DFT results

We ran transition-state theory with Eckart tunneling on ωB97M-V//ωB97X-D3(BJ) on the gas-phase ligand exchange TaCl5 + Al(N(CH3)2)3 → Ta(N(CH3)2)Cl4 + Al(N(CH3)2)2Cl (remark: not checked against measurements; in ωB97M-V at 300 °C it's limited by collisions, so only an upper bound; a lower saddle may exist; overstated, as the saddle lies below the reactants; the pair may be trapped as a complex) and found that its log10(k_∞/cm³ molecule⁻¹ s⁻¹) at 100 °C is -9.7, its log10(k_∞/cm³ molecule⁻¹ s⁻¹) at 200 °C is -9.6, its log10(k_∞/cm³ molecule⁻¹ s⁻¹) at 300 °C is -9.8 and its log10(k_∞/cm³ molecule⁻¹ s⁻¹) at 400 °C is -10.4.
When the gas-phase reaction MoO2Br2 + Si(OCH3)(OSiH3)3 → MoO2(CH3O)Br + SiBr(OSiH3)3 (second reactant: a molecular model of a methoxy group; surface modeled: silica) is calculated with transition-state theory with Eckart tunneling on ωB97M-V//ωB97X-D3(BJ) (remark: not checked against measurements; part of the path wasn't followed, so the barrier may be higher), the log10(k_∞/cm³ molecule⁻¹ s⁻¹) at 100 °C is -27.4, the log10(k_∞/cm³ molecule⁻¹ s⁻¹) at 200 °C is -25.3, the log10(k_∞/cm³ molecule⁻¹ s⁻¹) at 300 °C is -23.9 and the log10(k_∞/cm³ molecule⁻¹ s⁻¹) at 400 °C is -22.8.
When the gas-phase silylation MoO2Cl2 + SiHCl3 → MoO2(SiCl3)Cl + HCl is calculated with transition-state theory with Eckart tunneling on PW6B95-D3(BJ)//ωB97X-D3(BJ) (remark: not checked against measurements), the log10(k_∞/cm³ molecule⁻¹ s⁻¹) at 100 °C is -38.4, the log10(k_∞/cm³ molecule⁻¹ s⁻¹) at 200 °C is -33.3, the log10(k_∞/cm³ molecule⁻¹ s⁻¹) at 300 °C is -30.0 and the log10(k_∞/cm³ molecule⁻¹ s⁻¹) at 400 °C is -27.7.
When the gas-phase reaction between MoO2Br2 and CH3OH yielding the addition product MoO(CH3O)(OH)Br2 is calculated with transition-state theory with Eckart tunneling on PW6B95-D3(BJ)//ωB97X-D3(BJ) (remark: not checked against measurements; may be far slower at low pressure), the log10(k_∞/cm³ molecule⁻¹ s⁻¹) at 100 °C is -23.5, the log10(k_∞/cm³ molecule⁻¹ s⁻¹) at 200 °C is -21.8, the log10(k_∞/cm³ molecule⁻¹ s⁻¹) at 300 °C is -20.5 and the log10(k_∞/cm³ molecule⁻¹ s⁻¹) at 400 °C is -19.6.
When the gas-phase addition WOCl4 + CH3OH → W(CH3O)(OH)Cl4 is calculated with transition-state theory with Eckart tunneling on r2SCAN-D4//ωB97X-D3(BJ) (ωB97X-V for some structures) (remark: not checked against measurements; may be far slower at low pressure), the log10(k_∞/cm³ molecule⁻¹ s⁻¹) at 100 °C is -20.1, the log10(k_∞/cm³ molecule⁻¹ s⁻¹) at 200 °C is -19.0, the log10(k_∞/cm³ molecule⁻¹ s⁻¹) at 300 °C is -18.2 and the log10(k_∞/cm³ molecule⁻¹ s⁻¹) at 400 °C is -17.6.
We ran transition-state theory with Eckart tunneling on r2SCAN-D4//ωB97X-D3(BJ) on gas-phase SiH2Cl2 activation by Ru(CH2CHCHCH2)(CO)2 through oxidative addition to yield RuH(CH2CHCHCH2)(SiHCl2)(CO)2 (remark: the same calculation in ωB97M-V missed its lab check on rates; a far lower saddle may exist; may be far slower at low pressure) and found that its log10(k_∞/cm³ molecule⁻¹ s⁻¹) at 100 °C is -19.3, its log10(k_∞/cm³ molecule⁻¹ s⁻¹) at 200 °C is -18.4, its log10(k_∞/cm³ molecule⁻¹ s⁻¹) at 300 °C is -17.8 and its log10(k_∞/cm³ molecule⁻¹ s⁻¹) at 400 °C is -17.3.
When the gas-phase reaction Cu(acac)2 + AlH3 → CuH(acac) + AlH2(acac) (acac: acetylacetonate) is calculated with transition-state theory with Eckart tunneling on PW6B95-D3(BJ)//ωB97X-D3(BJ) (remark: not checked against measurements; in ωB97M-V at 300 °C it's limited by collisions, so only an upper bound; a far lower saddle may exist; overstated, as the saddle lies below the reactants), the log10(k_∞/cm³ molecule⁻¹ s⁻¹) at 100 °C is -9.4, the log10(k_∞/cm³ molecule⁻¹ s⁻¹) at 200 °C is -9.3, the log10(k_∞/cm³ molecule⁻¹ s⁻¹) at 300 °C is -9.3 and the log10(k_∞/cm³ molecule⁻¹ s⁻¹) at 400 °C is -9.2.
When the protolytic elimination of HCl from WO2Cl2 + N2H4 to form WO2(NH2NH)Cl in the gas phase is calculated with transition-state theory with Eckart tunneling on r2SCAN-D4//ωB97X-D3(BJ) (remark: the same calculation in ωB97M-V missed its lab check on rates), the log10(k_∞/cm³ molecule⁻¹ s⁻¹) at 100 °C is -15.3, the log10(k_∞/cm³ molecule⁻¹ s⁻¹) at 200 °C is -15.2, the log10(k_∞/cm³ molecule⁻¹ s⁻¹) at 300 °C is -15.0 and the log10(k_∞/cm³ molecule⁻¹ s⁻¹) at 400 °C is -14.9.